Simulation summary

one cesium atom on a free-standing, defect-free graphene sheet, adsorbed state, 72-atom supercell of the sheet
functional: r2SCAN+rVV10
work function of the atom-bearing side: 2.07 eV

amorphous Ga-Zn oxide (Ga:Zn = 1:5), O atom (bonded to 4 Zn; 3.20 Å from the defect) at an O vacancy (charge +2; the missing O was bonded to 1 Ga and 3 Zn; nearest metals Zn at 2.3 Å, Zn at 2.4 Å, Ga at 2.7 Å, Zn at 2.7 Å and Zn at 3.2 Å)
functional: DFT (r2SCAN)
remark: not checked against measurements; a learned potential made the glass; without the cell's charged background, about 0.2 eV higher per unit of positive charge; with the core hole its sign may differ
initial-state chemical shift of the O 1s binding energy from its mean in the defect-free film: 0.42 eV
defect-induced initial-state shift in the O 1s binding energy of the same atom: 0.32 eV